gas-phase reaction W(NEtMe)6 + NH3 → W(NH2)(NEtMe)5 + HNEtMe; r2SCAN-D4//PBE0-D3(BJ) (remark: not checked against measurements); 298 K reaction enthalpy: -5.4 kJ/mol
the hcp Ru(0001) / 7 O atoms per nm² / hcp Ru(0001) junction, listed from the bottom up, close-packed rows parallel; r2SCAN meta-GGA (remark: this method missed its lab check; an idealized interface; the parted faces rebuild; a lower structure may exist); lowest work of separation over all cuts: 3.41 J/m2
uncovered Mo(110) vs. NH2/NH-terminated amorphous Si3N4 (4.3 and 4.3 per nm² respectively), initial uptake of MoCl5 after the inhibitor N,N-dimethylaniline (100 Pa; a full layer wherever it stays), P_prec = 10 Pa; transition-state theory on r2SCAN+rVV10 (no better than guessing on published processes) (remark: this method missed its lab check on sticking probabilities; first steps on ideal surfaces, not a film's selectivity; one patch of a glass that a learned potential made; the slab has a lower form; this approach missed its lab check on selectivity; uptake on Mo(110) may be too high; uptake on Si3N4 may be too high); log10(R_Mo(110)/R_Si3N4) for uptake at 250 °C: 0.0; log10(R_Mo(110)/R_Si3N4) for uptake at 400 °C: 0.1; log10(R_Mo(110)/R_Si3N4) for uptake at 550 °C: 0.5
R-type (parallel) bilayer InSe with the stacking sequence AbbA BccB, vertical pressure P_z = 0.5 GPa, site labels in bottom-up order, uppercase anions; optB86b-vdW (remark: not checked against measurements); calculated band gap E_g: 0.99 eV
TiCr2 (Fd-3m), averaged over orientations, single crystal with fully diffuse surfaces; PBEsol + a Boltzmann size-effect model (remark: not checked against measurements; its bulk resistivity comes from a calculation that missed its lab check); film resistivity ρ at t = 5 nm, T = 295 K: 26.5 micro-ohm cm; film resistivity ρ at t = 10 nm, T = 295 K: 20.7 micro-ohm cm; film resistivity ρ at t = 20 nm, T = 295 K: 17.6 micro-ohm cm; film resistivity ρ at t = 50 nm, T = 295 K: 15.7 micro-ohm cm
copper phosphide Cu2P7 (#12); optB88-vdW//rev-vdW-DF2 (remark: not checked against measurements); heat of formation (from solid Cu and black phosphorus): -0.12 eV per atom
disilicon dinitride oxide (Si2N2O) (#36), vacant O site, charge +1, spin 1/2, about Cs symmetry, nucleus: N with 3 Si at 1.70 to 1.75 Å, 1.7 Å from the atom with the most spin, mean of 2 alike; HSE06 hybrid DFT (remark: this charge is never the stable one); principal component of A(¹⁴N) with the smallest absolute value: 14.1 MHz; ¹⁴N HFC principal value A_ii (second largest in magnitude): 14.3 MHz; A(¹⁴N) principal value (largest in magnitude): 22.0 MHz; core-polarization contribution to the ¹⁴N isotropic hyperfine coupling constant: -2.22 MHz
[SrF(H2O)7]⁺(aq), distorted square antiprismatic, singlet; ωB97M-V/SMD//B3LYP-D4 with no outer waters; q_IAO(Sr): 1.80 e; IAO charge on the F ligand: -0.87 e; average IAO charge per water ligand: 0.01 e; charge of the most positive hydrogen atom in the intrinsic atomic orbital basis: 0.424 e
the gas-phase ligand exchange CoCl2 + BH3 → CoHCl + BH2Cl; ωB97M-V//ωB97X-D3(BJ) (remark: not checked against measurements); ΔH_r(T = 298 K): 57.1 kJ/mol; Δ_rG(100 °C, 1 bar): 49.4 kJ/mol; Δ_rG(200 °C, 1 bar): 46.8 kJ/mol; Δ_rG(300 °C, 1 bar): 44.0 kJ/mol; Δ_rG(400 °C, 1 bar): 41.0 kJ/mol
interstitial molecular O2 in amorphous In-Ga-Zn-O with In:Ga:Zn of 3:2:1, in the configuration beside a void that for defect charge 0 is triplet-state O2, one oxygen atom having a 2.50 Å bond to indium and the other no bond to a metal; r2SCAN meta-GGA (remark: a learned potential made the glass; not checked against measurements, and a related check on crystals missed; one site in one model); (0/−2) transition level below the conduction band: 0.58 eV; (0/−1) acceptor level below the conduction band: 0.91 eV; (−1/−2) double acceptor level below the conduction band: 0.25 eV
isolated Mn adatom on W(110); RPBE (remark: the same calculation in r2SCAN+rVV10 missed its lab check on metal adatoms); energy of adsorption from the free atom (negative for stable adsorption): -3.106 eV
hexagonal ZnO (P63mc) with I substituting for 2.78% of the O atoms (1.2×10²¹ cm⁻³), periodic charge-neutral doping, pristine r2SCAN lattice constants, SOC not included; LAK on r2SCAN geometries (remark: not checked against measurements); calculated intrinsic band gap of the host material: 1.465 eV
CsCl-type NiAl Σ3 (112)[1-10] symmetric tilt boundary with Mn replacing Ni, boundary loaded with 1.24 solute atoms per nm²; r2SCAN meta-GGA (remark: not checked against measurements); energy of segregation from the same kind of site in bulk NiAl to the most stable site (negative if bound): -0.33 eV
single H trapped at an O vacancy in amorphous In–Ga–O with an In:Ga cation ratio of 2:1, N = 3 sites, environment 1 In + 2 Ga, mean; HSE06 hybrid DFT (remark: a learned potential made the glass; not checked against measurements; in r2SCAN it would probably ionise first at some sites); lowest E_m for one H jump from metal to metal, charge +1: 1.07 eV; lowest activation energy for one-step transfer of H from metal to oxygen forming OH, charge +1: 1.27 eV
SiH3⁻ formation from As(SiH3)2 by gas-phase DEA with loss of neutral As(SiH3); CCSD(T)//ωB97X-D3(BJ) (remark: not checked against measurements); thermochemical onset at 0 K: 1.21 eV
amorphous SiBCN with 8% H (modelled as Si28B24N54C8H10), one NH3 molecule, at one cell's bottleneck, centred 1.35 Å from the nearest atom of the undisturbed glass, closest contact N to H 1.63 Å, at the transition state; r2SCAN+rVV10 (remark: the glass is a bond-switching model; for the intact gas, which may also react with the glass; the gas only turns or shifts at the saddle; the barrier is only a lower bound for its path; a lower path may be missing); maximum guest harmonic frequency in the frozen-host approximation: 3590 cm^-1; 2nd highest harmonic normal-mode frequency of the gas species with the glass network fixed: 3550 cm^-1; 3rd highest harmonic normal-mode frequency of the gas species with the glass network fixed: 3380 cm^-1; 4th highest harmonic eigenfrequency of the guest with the glass immobilised: 1640 cm^-1; 5th highest harmonic eigenfrequency of the guest with the glass immobilised: 1600 cm^-1; 6th highest harmonic eigenfrequency of the guest with the glass immobilised: 1030 cm^-1
a (100) superlattice of anatase TiO2 and GeO2, 1 and 1 cation planes in turn, stress-free, space group P21/m; HSE06 on r2SCAN+rVV10 geometries (remark: not checked against measurements); calculated band gap E_g: 3.79 eV
LaMg4Cu intermetallic (#189), relaxed using the r2SCAN functional; PBEsol + Boltzmann transport with a constant mean free path (remark: the same calculation in r2SCAN missed its lab check; so anisotropic that a polycrystal's value can lie far from the mean); Hall carrier concentration n_H at 295 K (from the magnitude of the mean R_H): 1.69 ×10²² cm⁻³; Hall mobility at 295 K normalized to a 1 nm mean free path: 1.95 cm²/Vs
wurtzite gallium(III) nitride (#186), vacant Ga site adjacent to As on the N site, spin-polarized, total moment 1 μB at charge state 0 and 0 μB at charge state -1; HSE06 hybrid DFT (remark: the same atoms are lower as another defect; it has rearranged away from the named sites; one charge is never the lowest (negative U)); ΔQ (0/-1): 10.62 amu^½ Å; largest single-atom relaxation between charge states 0 and -1: 0.96 Å
oxygen interstitial (O_i) in amorphous In-Zn oxide with In:Zn = 1:5, at a site where it rests at charge 0 as a peroxide ion, with O bonded to In at 2.19 Å, Zn at 2.32 Å, and O bonded to Zn at 1.99 Å, Zn at 2.02 Å, In at 2.34 Å; DD-PBE0 (remark: a learned potential made the glass; not checked against measurements, and a related check on crystals missed; a single hole may be bound too weakly; one site in one model; includes a lasting rearrangement of the glass); (0/−1) acceptor level below the conduction band: 1.33 eV; (0/−1) acceptor level above the valence band: 1.43 eV
elementary step CH3* → CH2* + H* on the Ru/Si-terminated (110) surface of RuSi in the CsCl structure type; RPBE//rev-vdW-DF2; activation energy from the adsorbed reactant: 0.94 eV
InGaZnO4 (R3m) with Ti on 11.1% of the Ga sites (1.4×10²¹ cm⁻³), crystal with Ga and Zn in separate layers, periodic array of neutral dopants, at the undoped r2SCAN lattice, no spin-orbit coupling; LAK on r2SCAN geometries (remark: not checked against measurements); impurity potential seen by electrons 1.51 eV from E_C at a crystal momentum transfer of 0.73 Å⁻¹ (rms matrix element × V_cell): 100 eV Å³
Pt3Ga intermetallic (#127), relaxed using the r2SCAN functional; LAK; ballistic-limit conductance per cross-sectional area, current crossing the (001) plane: 0.400 ×10¹⁵ S/m²; ballistic-limit conductance per cross-sectional area, current crossing the (100) plane: 0.533 ×10¹⁵ S/m²; ballistic-limit conductance per cross-sectional area, current crossing the (110) plane: 0.535 ×10¹⁵ S/m²; ballistic-limit conductance per cross-sectional area, current crossing the (101) plane: 0.516 ×10¹⁵ S/m²; ballistic-limit conductance per cross-sectional area, current crossing the (111) plane: 0.519 ×10¹⁵ S/m²
perovskite SrTiO3 with 2 Y for Ti and 1 O vacancy in 4 formula units, lowest arrangement found, stress-free, space group Pm, pseudocubic axes a ≤ b ≤ c; GGA-PBEsol (remark: not checked against measurements; omits the quantum motion that keeps real SrTiO3 non-polar; includes local shifts around the defects); average Ti polar off-centering along a: 0.033 Å; avg. Ti polar shift ∥ b: 0.056 Å; average polar shift of Ti in the c direction: 0.000 Å; ionic polarization P_ion (nominal charges): 2.2 μC/cm2